First-principles data

Crystal & Case & Method & Remark & Result \\
\hline
slab of Ge(110) whose top-layer atoms are each capped with one H & etch step (*Ge)(*GeH)2Ge• + CHF3(g) → (*Ge)(*GeH)2GeF + CHF2(g) (the dangling bond taking F from CHF3), 1.36 nm² cell & transition-state theory on HSE06-D3(BJ)//r²SCAN+rVV10 & this method missed its lab check on barriers; semilocal DFT tends to lower or remove radicals' barriers & common logarithm of the rate in s⁻¹ per empty site for crossing the barrier from the gas at 1 Torr and 25 °C -22.0; common logarithm of the rate in s⁻¹ per empty site for crossing the barrier from the gas at 1 Torr and 250 °C -11.2; common logarithm of the rate in s⁻¹ per empty site for crossing the barrier from the gas at 1 Torr and 600 °C -5.2; log10(k/s⁻¹) for barrier crossing from the adsorbed state at 25 °C -13.9; log10(k/s⁻¹) for barrier crossing from the adsorbed state at 250 °C -2.3 \\
non-crystalline SiO$_2$ with 4.1 F atoms per square nanometre & ligand transfer F* + HI → I* + HF, which hands I to a top Si atom (originally bonded to 3 O and 1 F), 1.45 nm² cell & transition-state theory on ωB97M-V//r²SCAN+rVV10 with a CCSD(T) cluster correction & r2SCAN+rVV10 missed its lab check on barriers; one patch of a glass that a learned potential made; the surface is metastable, as it has a lower form & log10 of the pseudo-first-order rate constant in s⁻¹ per free site, from the gas at 1 Torr and 150 °C -21.7; log10 of the pseudo-first-order rate constant in s⁻¹ per free site, from the gas at 1 Torr and 250 °C -17.1; log10 of the pseudo-first-order rate constant in s⁻¹ per free site, from the gas at 1 Torr and 350 °C -14.0; log10(k/s⁻¹) from the adsorbed state at 150 °C -15.4; log10(k/s⁻¹) from the adsorbed state at 250 °C -10.2; log10(k/s⁻¹) from the adsorbed state at 350 °C -6.7 \\